Computed values

| formula | space group | functional | remark | enthalpy of mixing ΔH_mix from the P63mc end members CdS and CdSe [meV atom⁻¹] |
|---|---|---|---|---|
| Cd3SSe2 | Cmc21 | HSE06 | doubtful: it includes the strain energy of another functional's geometry | 2.182 |
| Cd6Se5S | P31m | LDA | doubtful: it includes the strain energy of another functional's geometry | 1.516 |